| compound | system | theory | remark | ground-state q_Bader(Rh) [e] | QTAIM charge of Rh in the presence of the core hole, including the hole's charge [e] |
|---|---|---|---|---|---|
| bare Rh(111) | surface Rh atom (bonded to 9 Rh, and to Cl and Si of the adsorbate; 0.1 Å above the adsorbate-free surface's top heavy atom) beside reacted SiH2Cl2 (split into Cl2Si (on Rh) and 2 × H (on Rh)), coverage 1.01 per nm² | r2SCAN on r2SCAN+rVV10 geometries | other products may be lower | 0.04 | -0.07 |